CsAgZrF₆ (No. 149), neutral F-site vacancy (V_F), 54 atoms per supercell by DFT-LDA -> total spin magnetic moment of the cell 1 μ_B, max. atomic spin moment ms 0.522 μ_B
HfGeO4 (I41/a), Ru substituting for Hf, 12.5% Ru by WC -> total spin magnetic moment of the cell 2 μ_B, max. atomic spin moment ms 1.441 μ_B
wolframite-type ZnMoO₄, substitutional Rh on the Zn site (Rh_Zn), 1 in every 4 substituted by AM05 (remark: doubtful: the moment doesn't fit the electron count, so bands are partly filled on this k-mesh) -> total spin magnetic moment of the cell 0.717 μ_B, max. atomic spin moment ms 0.240 μ_B
Ac3O4I (P4/mmm), neutral I vacancy, 32-atom cell by DFT (PBEsol) (remark: doubtful) -> total spin magnetic moment of the cell 0.111 μ_B, max. atomic spin moment ms 0.003 μ_B
In₂GaTeSe₂ (No. 156), substitutional Si on the Ga site (Si_Ga) (next to 1 In and 3 Se), doped with 16.7% silicon by rev-vdW-DF2 (remark: doubtful) -> total spin magnetic moment of the cell 0.244 μ_B, max. atomic spin moment ms 0.023 μ_B
BeCu₂SiTe₄ (No. 121), substitutional Mn on the Cu site (Mn_Cu), 1 in every 8 substituted by DFT-LDA (remark: doubtful: the moment doesn't fit the electron count, so bands are partly filled on this k-mesh) -> total spin magnetic moment of the cell 4.48 μ_B, max. atomic spin moment ms 3.898 μ_B
Cu3P2O8 (R3), Sb substituting for P (site 2 of 2), 1 in 4 by r²SCAN-L (remark: not the ground state; doubtful: the moment doesn't fit the electron count, so bands are partly filled on this k-mesh) -> total spin magnetic moment of the cell 2.912 μ_B, max. atomic spin moment ms 0.581 μ_B
Ga₂Al₅N₇ (No. 44), substitutional C on the N site (C_N) (site 2 of 4), doped with 2.86% carbon by DFT (PBEsol) -> total spin magnetic moment of the cell 1 μ_B, max. atomic spin moment ms 0.378 μ_B
TiSn3S6Se2 (P-3m1), neutral S vacancy (site 3 of 3), 36-atom cell by r²SCAN+D3(BJ) -> total spin magnetic moment of the cell 1.911 μ_B, max. atomic spin moment ms 0.535 μ_B
In₂Al₄N₅As (No. 156), neutral In-site vacancy (V_In) (site 1 of 2), 48 atoms per supercell by HSE06 hybrid DFT (remark: doubtful) -> total spin magnetic moment of the cell 0.500 μ_B, max. atomic spin moment ms 0.380 μ_B
K₂Mn₃S₄ (No. 13), neutral K-site vacancy (V_K) (site 2 of 2), 36 atoms per supercell by DFT (PBEsol) (remark: not the ground state) -> total spin magnetic moment of the cell 59 μ_B, max. atomic spin moment ms 4.170 μ_B
CaV₂O₅ (No. 59), substitutional S on the O site (S_O) (next to 1 V), 1 in every 20 substituted by DFT (PBEsol) (remark: not the ground state) -> total spin magnetic moment of the cell 8 μ_B, max. atomic spin moment ms 0.928 μ_B